Simulation summary

MoPd₆Al (#123) by r2SCAN+rVV10 → magnetic moment 0.15 μB/atom
PbFeO3 (Pm-3m) by r²SCAN → magnetic moment 0.79 μB/atom
Sr₂Mn₄PbGe₃ (#38) by LDA → magnetic moment 0.78 μB/atom
NbIrCoAl (#216) by r2SCAN-L → magnetic moment 0.50 μB/atom